Simulation summary

HSE06 hybrid DFT gives ScGaAlN$_{3}$ (space group I4mm, No. 107) (at p = 8 GPa) a calculated band gap of 1.90 eV.

Stillinger-Weber (force field) predicts that Cd$_{3}$ZnTe$_{4}$ (space group R3m, No. 160) (remark: without LO-TO splitting) has a highest zone-center phonon frequency of 261 cm-1.

MACE-MPA-0 (machine-learned potential) gives Ta$_{5}$Nb$_{3}$Pt$_{2}$ (space group Amm2, No. 38) a transverse speed of sound in a polycrystal of 1.937 km/s and an elastic Debye temperature of 249.7 K.

PET-MAD-S 1.6 (machine-learned potential) gives Al$_{2}$AsSb (space group R3m, No. 160) (uniaxially strained by -1% along [11-20]) a volume of 26.0 Å³/atom.

HSE06 hybrid DFT predicts that NaMoAl2F6 (space group Fm-3m) (remark: without LO-TO splitting) has a highest zone-center phonon frequency of 545 cm-1.

MACE-MPA-0 (machine-learned potential) predicts that Mg$_{2}$HgZn$_{3}$Te$_{6}$ (space group P3m1, No. 156) has an elastic constant C44 of 13.35 GPa, a Poisson's ratio (Hill average) of 0.322, a longitudinal speed of sound in a polycrystal of 3.426 km/s, a transverse speed of sound in a polycrystal of 1.754 km/s and an elastic Debye temperature of 183.3 K.

HSE06 hybrid DFT gives Zn$_{4}$Si (space group I4/m, No. 87) (remark: without LO-TO splitting) a highest zone-center phonon frequency of 179 cm-1.

DFT (PBEsol) gives CsInS$_{2}$ (space group I-4m2, No. 119) a mean electron effective mass of 0.23 m_e.

AM05 gives Zn$_{6}$S$_{3}$Te$_{2}$Se (space group C2, No. 5) a mean electron effective mass of 0.13 m_e.

DFT (PBEsol) gives Nb$_{4}$Cr (space group I4/m, No. 87) a volume of 16.3 Å³/atom.

HSE03 gives Zr$_{3}$ZnC (space group Pm-3m, No. 221) a bulk modulus of 140 GPa.

DFT (PBEsol) gives BaSi2 (space group P4332) a formation energy of -0.43 eV/atom. Measurements on BaSi2 (Pnma) find a formation enthalpy of -36.6 kcal/mol (298 K).

HSE12s predicts that Ca5Au2O8 (space group I4/mmm) has a calculated band gap of 3.26 eV.

DFT (PBEsol) predicts that Ge$_{5}$C (space group P2$_{1}$, No. 4) (uniaxially strained by +1.5% along [010]) has a volume of 17.0 Å³/atom.

vdW-DF3-opt2 gives Sc$_{2}$AsPSe$_{8}$ (space group C2, No. 5) a calculated band gap of 0.17 eV.

MACE-MPA-0 (machine-learned potential) predicts that Co2C (space group Pnnm) (+2.4% uniaxial strain along [100]) has a lowest optical phonon at the zone centre (negative if imaginary) of 85.06 cm⁻¹.

HSE06 hybrid DFT predicts that TaNbWMo (space group F-43m, No. 216) has a density of states within about 0.2 eV of the Fermi level of 0.607 states/eV per atom and a mean Fermi velocity of 7.907 10⁵ m/s.

PET-OMat-S+D3(BJ) (machine-learned potential) predicts that In$_{8}$As$_{7}$Sb (space group P-4m2, No. 115) has a shear modulus (Hill average) of 24.29 GPa, a Young's modulus (Hill average) of 62.96 GPa, an elastic constant C11 of 89.75 GPa, an elastic constant C12 of 23.80 GPa, an elastic constant C13 of 40.96 GPa and an elastic constant C33 of 71.64 GPa.

r2SCAN meta-GGA predicts that Y$_{3}$C$_{2}$ (space group P-3m1, No. 164) has a volume of 21.3 Å³/atom.

HSE06 hybrid DFT predicts that BaAu (space group R-3m, No. 166) (remark: doubtful) has a lowest optical phonon at the zone centre (negative if imaginary) of 44.87 cm⁻¹.

HSE06 hybrid DFT gives PdCuZn (space group I4mm) (on the lattice of PdAuZn) a calculated band gap of 0.00 eV.

r2SCAN+SOC gives orthorhombic platinum silicide (sheared by +2.25% between the [010] and [100] axes) a density of states within about 0.2 eV of the Fermi level of 0.233 states/eV per atom, an energy relative to the unstrained cell of 1.237 meV/atom and a shear stress of 1.155 GPa.

r2SCAN meta-GGA gives MgCdTe$_{2}$ (space group P-4m2, No. 115) (under biaxial strain of +3% in the (001) plane) an energy relative to the unstrained cell of 6.888 meV/atom and a mean in-plane stress, positive in tension of 1.065 GPa.

DFT (PBEsol) predicts that CaMg$_{3}$PAsI$_{2}$ (space group Pm, No. 6) has a mean electron effective mass of 0.26 m_e.